Simulation summary

amorphous In-Ga-Zn oxide (In:Ga:Zn = 1:4:1), Zn atom (bonded to 5 O at 1.94 to 2.48 Å), defect-free, quenched sample 4 by r²SCAN with semicore states (remark: such values missed their lab check; a learned potential made the glass) -> QCC C_Q for Zn-67 22.9 MHz